1. clean Ru(0001), reaction C6H9* + H2O → BuCCH + OH* at a full inhibitor layer of 1-hexyne (bound by BuCCH → C6H9* + ½ H2; 6.3 per nm²), supercell area of 1.57 nm²: r2SCAN+rVV10 (remark: this method missed its lab check on layers' densities and losses; other bonds change too) reaction energy before product desorption, relative to the separated reactants 0.45 eV, energy of the separated products relative to the separated reactants 2.38 eV, desorption energy of the gaseous by-product 1.93 eV
2. bare Mo(110), reaction Si(NCO)4 → Si(NCO)3* + NCO* at a full inhibitor layer of aniline (bound by aniline → C6H6N* + ½ H2; 2.6 per nm²), 1.54 nm² cell: rev-vdW-DF2//r2SCAN+rVV10 (remark: not checked against measurements) reaction energy before product desorption, relative to the separated reactants 0.60 eV
3. OH-covered wurtzite CoO(0001) (5.7 bridging OH/nm²) as a model for the native oxide on Co, reaction Mo(NtBu)2(NMe2)2 → Mo(NtBu)2(NMe2)* + NMe2* (Mo(NtBu)2(NMe2)2 = bis(tert-butylimido)bis(dimethylamido)molybdenum), supercell area of 1.40 nm²: HSE06-D3(BJ)//r2SCAN+rVV10 (remark: not checked against measurements) reaction energy before product desorption, relative to the separated reactants -1.32 eV
4. methylated amorphous SiO2 (a model of SiOCH), with 2.8 Si-CH3 and 1.4 OH per nm², carrying the product of O-H* + Ru(EtCp)(NC4H4) → O-Ru(EtCp)* + pyrrole, reaction Ru(EtCp)* + H2 → RuH* + EtCpH, supercell area of 1.45 nm²: ωB97M-V//r2SCAN+rVV10 (remark: not checked against measurements; one patch of a glass that a learned potential made; the reference surface relaxed to a lower form; the slab may have a lower form) energy of the separated products relative to the separated reactants 2.99 eV, ΔEr for non-interacting reactants going to non-interacting products, with the surface annealed 2.86 eV
5. β-Si3N4(0001) with Cl and NH coverages of 6.0 and 6.0 nm⁻², reaction HfCl4 → HfCl4 (which only trades Cl with the surface, and is left with no bond to it), supercell area of 1.50 nm²: ωB97M-V//r2SCAN+rVV10 (remark: not checked against measurements; a product has no bond to the surface, and might desorb) reaction energy before product desorption, relative to the separated reactants -0.37 eV
6. amorphous WO3 with 4.1 OH per nm² (a model of tungsten's native oxide), carrying the product of O-H* + Ru(tmm)(CO)3 → O-Ru(CO)3(tmm·H)*, reaction Ru(CO)3(tmm·H)* + H2 → RuH(CO)3* + tmm·H2, supercell area of 1.46 nm²: rev-vdW-DF2//r2SCAN+rVV10 (remark: not checked against measurements; one patch of a glass that a learned potential made) reaction energy before product desorption, relative to the separated reactants -0.55 eV, energy of the separated products relative to the separated reactants -0.13 eV, desorption energy of the gaseous by-product 0.42 eV
7. amorphous HfO2 with 6.7 OH per nm², reaction O-H* + HfCp(OMe)3 → O-Hf(C5H5)(OMe)2* + MeOH (HfCp(OMe)3 = (cyclopentadienyl)trimethoxohafnium) at a full inhibitor layer of acetic acid (bound by AcOH + OH* → C2H3O2* + H2O; 6.7 per nm²), less one molecule per cell,, 1.19 nm² cell: HSE06-D3(BJ)//r2SCAN+rVV10 (remark: not checked against measurements; one patch of a glass that a learned potential made; other bonds change too) energy of the separated products relative to the separated reactants -0.03 eV
8. a-Ta2O5 at 4.7 OH nm⁻² with surface-bound O-Ru(EtCp)* from the Ru(EtCp)(pyrrolyl) + O-H* ligand-exchange step with pyrrole elimination, reaction Ru(EtCp)* + H2 → RuH* + EtCpH, supercell area of 1.27 nm²: ωB97M-V//r2SCAN+rVV10 (remark: not checked against measurements; one patch of a glass that a learned potential made; the slab has a lower form) reaction energy before product desorption, relative to the separated reactants 0.34 eV, energy of the separated products relative to the separated reactants 2.25 eV, desorption energy of the gaseous by-product 1.92 eV